We ran HSE on the (001) facet of Fe4PdNi7 (space group P-1, no. 2) (12.3 Å film) and found that its calculated bandgap energy is 0.00 eV.
We ran GGA-PBEsol on the (110) facet of Fe5Co3PdNi (space group P4mm, no. 99) (7.6 Å film) and found that its calculated bandgap energy is 0.00 eV.
When the (11-20) facet of Fe3Ga2 (space group R-3m, no. 166) (6.1 Å film) is calculated with r²SCAN, the calculated bandgap energy is 0.00 eV.
When the (001) surface of orthorhombic CaZrO3 (space group Pnma) (11.1 Å film) is calculated with r²SCAN, the calculated bandgap energy is 4.42 eV.
When Ca2Rh2Zn (space group C2/c, no. 15) is calculated with GGA-PBEsol, the calculated bandgap energy is 0.00 eV.
We ran DFT-LDA on the (100) surface of YSc2N3 (space group P21/m) (11.3 Å film) and found that its calculated bandgap energy is 0.42 eV.
We ran HSEsol on CaPd4Ga2Al (space group R-3m, no. 166) and found that its calculated bandgap energy is 0.00 eV.
When an atomically thin sheet of SnPtS2Se2 (space group Cm, no. 8) (1 layer) is calculated with HSE06+D3, the calculated bandgap energy is 1.69 eV.
We ran HSE on the (001) surface of V2W5 (space group C2/m) (13.7 Å film) and found that its calculated bandgap energy is 0.00 eV.
We ran PBEsol+D3 on K2NaPb2Cl8 (space group P-1, no. 2) and found that its calculated bandgap energy is 0.00 eV.
We ran GGA-PBEsol on the (110) facet of Ba2LuWO6 (space group Fm-3m, no. 225) (11.7 Å film) and found that its calculated bandgap energy is 0.00 eV.
When the (010) facet of YSbS3 (space group P2_1/m, no. 11) (12.2 Å film) is calculated with HSE, the calculated bandgap energy is 2.19 eV.
We ran WC on Sc6Ru3Ir2 (space group Immm, no. 71) and found that its calculated bandgap energy is 0.00 eV.
When Cs2AgCuBr6 (space group I4/mmm, no. 139) is calculated with HSE, the calculated bandgap energy is 0.83 eV.
We ran HSE on the (100) surface of Ti2Pd2In (space group P4/mbm) (14.7 Å film) and found that its calculated bandgap energy is 0.00 eV.
We ran DFT-LDA on CsZnInP2 (space group C2/m, no. 12) and found that its calculated bandgap energy is 0.68 eV.
When Sr2CrN3 (space group P-1, no. 2) is calculated with HISS, the calculated bandgap energy is 2.49 eV.
We ran SOGGA11-X on Mg2Zn4S5Se (space group P1, no. 1) and found that its calculated bandgap energy is 5.45 eV.
When the (11-20) facet of ordered W0.25Mo0.75Ru (space group P-6m2, no. 187) (6.9 Å film) is calculated with GGA-PBEsol, the calculated bandgap energy is 0.00 eV.
When the (11-20) facet of CaNiSi2 (space group P6_3/mmc, no. 194) (7.7 Å film) is calculated with HISS, the calculated bandgap energy is 0.00 eV.
We ran HSE on the (10-10) facet of Sc3Pt4In (space group R-3m, no. 166) (5.3 Å film) and found that its calculated bandgap energy is 0.00 eV.
We ran HSE on the (110) facet of In6HgTe4 (space group P-1, no. 2) (4.0 Å film) and found that its calculated bandgap energy is 0.89 eV.
We ran GGA-PBEsol on the (001) facet of Al12Si (space group Im-3, no. 204) (7.6 Å film) and found that its calculated bandgap energy is 0.00 eV.
When Sc3Mo4 (space group I4/mmm) is calculated with HISS, the calculated bandgap energy is 0.00 eV.